DFT results

When an unsupported (100) film with a thickness of 1.28 nm, made of orthorhombic NiSi (nickel monosilicide) (space group Pnma) (slab of 20 atomic layers cleaved to leave Si 0.87 Å above the underlying Ni plane on each face, upper face carrying an ordered array of 5.4 N adatoms per nm²) is calculated with RPBE on rescaled r2SCAN geometries (remark: not checked against measurements; partly reconstructed from the ideal cut), the adsorption energy per N atom relative to ½ N₂ (negative = bound, no ZPE) is 0.17 eV.